Calculated properties

compound  system  theory  remark  result
gaseous C4H2  name: butadiyne  PBE0-D3(BJ)//ωB97X-D3(BJ)  not checked against measurements; the ion is at best metastable  anion vertical detachment energy 0.96 eV
gaseous Ge(OH)(dmap)  name: (1-dimethylamino-2-propoxo)(hydroxo)germanium  PBE0-D3(BJ)//ωB97X-D3(BJ)  not checked against measurements; the ion is at best metastable  anion vertical detachment energy (the anion is rearranged) 0.78 eV
gaseous CH2=CHCN  name: acrylonitrile  B2GP-PLYP-D3(BJ)//ωB97X-D3(BJ)  not checked against measurements; more diffuse functions might bind the anion more; the ion is at best metastable  anion vertical detachment energy 0.01 eV
gaseous NiS  name: nickel monosulfide  PBE0-D3(BJ)//ωB97X-D3(BJ)  not checked against measurements; the double hybrid and the other functionals disagree; a ground state's spin is unsure; not a one-electron transition, so may not be a spectrum's first strong band  anion vertical detachment energy 1.78 eV
gaseous BF(OH2)  name: aquafluoroboron  B2GP-PLYP-D3(BJ)//ωB97X-D3(BJ)  not checked against measurements  anion vertical detachment energy (the anion is in loosely held pieces) 1.26 eV
gaseous AlMe2(Me-amd)  name: (N,N'-dimethylacetamidinato)dimethylaluminium  B2GP-PLYP-D3(BJ)//ωB97X-D3(BJ)  not checked against measurements; the ion is at best metastable  anion vertical detachment energy 0.37 eV
gaseous ZnCl(dmp)  name: chloro(3-dimethylaminopropyl)zinc  PBE0-D3(BJ)//ωB97X-D3(BJ)  not checked against measurements; the ion is at best metastable  anion vertical detachment energy 0.86 eV
gaseous W(PF3)  name: (trifluorophosphine)tungsten  r²SCAN-D4//ωB97X-D3(BJ)  not checked against measurements; a ground state's spin is unsure; lacks the spin-orbit correction  anion vertical detachment energy 1.88 eV
gaseous Mo(PF3)2  name: bis(trifluorophosphine)molybdenum  PBE0-D3(BJ)//ωB97X-D3(BJ)  not checked against measurements  anion vertical detachment energy 2.14 eV
gaseous CoI(CO)3  name: tricarbonyliodocobalt  PBE0-D3(BJ)//ωB97X-D3(BJ)  not checked against measurements; probably a little low, as the bonds to iodine come out too short  anion vertical detachment energy 2.57 eV
gaseous CoF2Cl  name: chlorodifluorocobalt  PBE0-D3(BJ)//ωB97X-D3(BJ)  not checked against measurements; not a one-electron transition, so may not be a spectrum's first strong band  anion vertical detachment energy 4.41 eV
gaseous Co(tmeda)  name: (tetramethylethylenediamine)cobalt  r²SCAN-D4//ωB97X-D3(BJ)  not checked against measurements  anion vertical detachment energy (the anion is in loosely held pieces) 1.11 eV